Computed values

HCHO adsorbed on Cl-precovered Mo(110) with 8.9 Cl atoms per nm², 1.12 nm² cell
functional: rev-vdW-DF2
remark: this method missed its lab check on clean surfaces; the layer rearranges into a higher form than its reference, and a lower one may exist
adsorption energy E_ads (negative = bound): -0.69 eV
E_ads − E_ads(clean surface), positive if weaker: 1.71 eV

surface step CpIr(cod)* + O* → CpIr(cyclo[CCH2CH2CHCHCH2CH2CH])* + OH* on the Ir(211) surface, cod: 1,5-cyclooctadiene
functional: optB88-vdW//rev-vdW-DF2
remark: the same calculation in rev-vdW-DF2 missed its lab check; an adsorbate's ring lies on the surface, and has nearly left its metal; the barrier may be far too high, as the path may not begin at the reactant's lowest pose
energy barrier measured from the isolated adsorbed reactants: 2.43 eV